Within rev-vdW-DF2, the elementary step Ta(CH₃)₂(NH₂)Cl₂(ad) → Ta(CH₃)₂Cl₂(ad) + NH₂(ad) on ε-TaN(101̄1) terminated by N atoms is found to have a Ta–N distance in the transition state, breaking bond of 3.59 Å, a TS imaginary mode frequency with a frozen slab (absolute value) of 107 1/cm, a q_Bader(ads) at the TS of -0.71 e and an E_ZPE(TS) − E_ZPE(IS) of -0.04 eV.